Simulation summary

With r2SCAN meta-GGA, we obtain for P on O's site in β-Ga2O3 in C2/m (on the O site with 4 Ga neighbours at a mean 2.01 Å, net spin 1 μB at charge +4 and 0 μB at charge +3) (remark: it has rearranged away from the named sites; one charge is never the lowest (negative U); the same atoms are lower as another defect; an unsure charge correction; one vibration describes it poorly; such values missed their lab check) a HR factor, q = +4, starting at the q = +3 geometry of 38, an effective vibrational quantum ħΩ at charge +4 along the generalized coordinate Q between charge states +4 and +3 of 25 meV, a HR factor, q = +3, starting at the q = +4 geometry of 61, an effective vibrational quantum ħΩ at charge +3 along the generalized coordinate Q between charge states +4 and +3 of 26 meV and a full width at half maximum of the emission band at 0 K for electron capture at charge +4 of 0.40 eV. With HSE06 hybrid DFT, we obtain for H in an interstitial position (H_{i}) in zincblende cadmium telluride (total spin moment of 1 μB in the 0 charge state and 0 μB in the -1 charge state) (remark: one charge is never the lowest (negative U); one vibration describes it poorly; such values missed their lab check) a HR factor, q = 0, starting at the q = -1 geometry of 60, an effective vibrational quantum ħΩ at charge 0 along the generalized coordinate Q between charge states 0 and -1 of 12 meV, an effective vibrational quantum ħΩ at charge -1 along the generalized coordinate Q between charge states 0 and -1 of 15 meV and a FWHM at 0 K of the luminescence from hole capture by a centre of charge -1 of 0.09 eV. With r2SCAN meta-GGA, we obtain for a F–Hf defect pair (F_{O}–Hf_{Si}) in α-quartz silica in P3221 (net magnetization 0 μB (q = +1), 1 μB (q = 0), metastable geometry for q = 0) (remark: it has rearranged away from the named sites; one charge is never the lowest (negative U); one vibration describes it poorly; such values missed their lab check) a HR factor, q = +1, starting at the q = 0 geometry of 80, an effective vibrational quantum ħΩ at charge +1 along the generalized coordinate Q between charge states +1 and 0 of 20 meV, an effective vibrational quantum ħΩ at charge 0 along the generalized coordinate Q between charge states +1 and 0 of 14 meV and a FWHM at 0 K of the luminescence from hole capture by a centre of charge 0 of 0.51 eV. With r2SCAN meta-GGA, we obtain for a Ca–vacancy defect pair (Ca_{Hf}–Va_{O}) in monoclinic hafnium oxide (3-fold Hf-coordinated O site, mean distance 2.08 Å, total magnetic moment 0 μB for q = +2 and 1 μB for q = +1, metastable configuration for q = +1) (remark: one charge is never the lowest (negative U); one vibration describes it poorly; from an extrapolated curve; such values missed their lab check) a HR factor, q = +2, starting at the q = +1 geometry of 55. Calculations on a N–O defect pair (N_{i}–O_{i}) in diamond cubic silicon in Fd-3m (total spin moment of 0 μB in the +1 charge state and 1 μB in the 0 charge state) with DD-r2SCAN (remark: one charge is never the lowest (negative U); one vibration describes it poorly; from an extrapolated curve; such values missed their lab check) yield a HR factor, q = 0, starting at the q = +1 geometry of 16. With DD-r2SCAN, we obtain for H in an interstitial position (H_{i}) in 2H-tungsten disulfide (net magnetization 0 μB (q = +1), 1 μB (q = 0), metastable geometry for q = +1) (remark: one vibration describes it poorly; such values missed their lab check) a HR factor, q = +1, starting at the q = 0 geometry of 10, an effective vibrational quantum ħΩ at charge +1 along the generalized coordinate Q between charge states +1 and 0 of 61 meV and an effective vibrational quantum ħΩ at charge 0 along the generalized coordinate Q between charge states +1 and 0 of 61 meV. With HISS, we obtain for an As-for-Zn substitution (As_{Zn}) in wurtzite zinc oxide (total spin moment of 1 μB in the +2 charge state and 0 μB in the +1 charge state) (remark: one charge is never the lowest (negative U); one vibration describes it poorly; such values missed their lab check) a HR factor, q = +2, starting at the q = +1 geometry of 32, an effective vibrational quantum ħΩ at charge +2 along the generalized coordinate Q between charge states +2 and +1 of 45 meV, a HR factor, q = +1, starting at the q = +2 geometry of 52 and an effective vibrational quantum ħΩ at charge +1 along the generalized coordinate Q between charge states +2 and +1 of 30 meV. With HISS, we obtain for an Al-for-B substitution (Al_{B}) in hexagonal boron nitride (total spin moment of 0 μB in the 0 charge state and 1 μB in the -1 charge state) (remark: one charge is never the lowest (negative U); one vibration describes it poorly; from an extrapolated curve; such values missed their lab check) a HR factor, q = -1, starting at the q = 0 geometry of 46. Calculations on a N-for-O substitution (N_{O}) in zirconium silicate (ZrSiO4) in I41/amd (total spin moment of 1 μB in the +4 charge state and 2 μB in the +3 charge state) with r2SCAN meta-GGA (remark: it has rearranged away from the named sites; the same atoms are lower as another defect; one charge is never the lowest (negative U); one vibration describes it poorly; from an extrapolated curve; such values missed their lab check) yield a HR factor, q = +4, starting at the q = +3 geometry of 54. With r2SCAN meta-GGA, we obtain for Zn on Zr's site in monoclinic ZrO2 in P21/c (net spin 0 μB at charge 0 and 1 μB at charge -1) (remark: one charge is never the lowest (negative U); one vibration describes it poorly; from an extrapolated curve; such values missed their lab check) a HR factor, q = 0, starting at the q = -1 geometry of 38 and a HR factor, q = -1, starting at the q = 0 geometry of 160. Calculations on a F-for-O substitution (F_{O}) in zircon-type hafnium silicate (total spin moment of 0 μB in the +1 charge state and 1 μB in the 0 charge state) with HISS (remark: one charge is never the lowest (negative U); one vibration describes it poorly; such values missed their lab check) yield a HR factor, q = +1, starting at the q = 0 geometry of 55, an effective vibrational quantum ħΩ at charge +1 along the generalized coordinate Q between charge states +1 and 0 of 62 meV, a HR factor, q = 0, starting at the q = +1 geometry of 25, an effective vibrational quantum ħΩ at charge 0 along the generalized coordinate Q between charge states +1 and 0 of 43 meV and a FWHM at 0 K of the luminescence from hole capture by a centre of charge 0 of 0.68 eV. With HISS, we obtain for an Al–vacancy defect pair (Al_{Ga}–Va_{Ga}) in IGZO (InGaZnO4) in P2/m (ordered-cation model, N↑ − N↓ equivalent to 0 μB at q = -1 and 1 μB at q = -2, q = -1 not in its lowest-energy configuration but a metastable one) (remark: one charge is never the lowest (negative U); a lower electronic state was found; one vibration describes it poorly; such values missed their lab check) a HR factor, q = -1, starting at the q = -2 geometry of 36, an effective vibrational quantum ħΩ at charge -1 along the generalized coordinate Q between charge states -1 and -2 of 73 meV and an effective vibrational quantum ħΩ at charge -2 along the generalized coordinate Q between charge states -1 and -2 of 37 meV.